1. BaPb3SnS5 (R3m): r2SCAN+rVV10 magnetic moment 0.00 Bohr magnetons per atom
2. CaMgN2H2 (P3m1): r2SCAN meta-GGA magnetic moment 0.00 Bohr magnetons per atom
3. Cs2SrGeO4 (Pmn21): r2SCAN meta-GGA magnetic moment 0.00 Bohr magnetons per atom
4. KLiSiF6 (P312): r2SCAN+rVV10 magnetic moment 0.00 Bohr magnetons per atom
5. WO3 (tungstic oxide) (Ima2): r2SCAN+U magnetic moment 0.00 Bohr magnetons per atom
6. LaTaO4 (lanthanum orthotantalate) (Pbcm): r2SCAN+rVV10 magnetic moment 0.00 Bohr magnetons per atom
7. Li6HgBi (R-3m): r2SCAN+rVV10 magnetic moment 0.00 Bohr magnetons per atom
8. Zr2NbCuZn2 (P4/mmm): DFT (PBE) magnetic moment 0.00 Bohr magnetons per atom
9. PbGeO3 (lead metagermanate) (R-3): r2SCAN meta-GGA magnetic moment 0.00 Bohr magnetons per atom
10. alpha-lithium magnesium nitride (F-43m): vdW-DF3-opt2 magnetic moment 0.00 Bohr magnetons per atom
11. CsCl-type ThBi: DFT-LDA magnetic moment 0.00 Bohr magnetons per atom
12. YGa (Cmcm): r2SCAN+rVV10 magnetic moment 0.13 Bohr magnetons per atom
13. TaGe2 (tantalum digermanide) (Cmcm): r2SCAN+rVV10 magnetic moment 0.00 Bohr magnetons per atom
14. K3Cu3P2 (R-3m): r2SCAN meta-GGA magnetic moment 0.00 Bohr magnetons per atom
15. CdInBr3 (Pm-3m): r2SCAN meta-GGA magnetic moment 0.00 Bohr magnetons per atom
16. Sr(BrO3)2·H2O (C2/c): r2SCAN meta-GGA magnetic moment 0.00 Bohr magnetons per atom
17. Sr3SnS4 (Pm-3m): r2SCAN+rVV10 magnetic moment 0.00 Bohr magnetons per atom
18. TlBH4 (thallium borohydride) (P4/nmm): r2SCAN+rVV10 magnetic moment 0.00 Bohr magnetons per atom
19. Sr2BeSb2 (Ibam): r2SCAN+rVV10 magnetic moment 0.00 Bohr magnetons per atom
20. CsBrF (P4/mmm): optB86b-vdW magnetic moment 0.00 Bohr magnetons per atom
21. CsVTeO6 (C2): HSE06 hybrid DFT magnetic moment 0.00 Bohr magnetons per atom
22. LiMgOsH6 (P-4m2): r2SCAN meta-GGA (remark: the magnetic order is undecided) magnetic moment 0.00 Bohr magnetons per atom
23. KSbTe2 (R-3m): r2SCAN+rVV10 magnetic moment 0.00 Bohr magnetons per atom
24. Ga6PbSi4 (R-3c): r2SCAN meta-GGA magnetic moment 0.00 Bohr magnetons per atom
25. Cd(OH)2 (cadmium(II) hydroxide) (Cmc21): r2SCAN+D4 magnetic moment 0.00 Bohr magnetons per atom
26. Pr4O4Se3 (Amm2): r2SCAN meta-GGA (remark: 4f moments left out) magnetic moment 0.00 Bohr magnetons per atom
27. CsHBrCl (Ima2): r2SCAN+rVV10 magnetic moment 0.00 Bohr magnetons per atom
28. Rb2GeBr4 (I4/mmm): r2SCAN+rVV10 magnetic moment 0.00 Bohr magnetons per atom
29. ZrOsTe (F-43m): DFT (PBE) magnetic moment 0.00 Bohr magnetons per atom
30. BeTa2Se2 (P-3m1): optB86b-vdW magnetic moment 0.00 Bohr magnetons per atom
31. CaC2-type barium dioxide: HSE06 hybrid DFT magnetic moment 0.00 Bohr magnetons per atom
32. MgPd4In2Si (P4/mmm): r2SCAN meta-GGA magnetic moment 0.00 Bohr magnetons per atom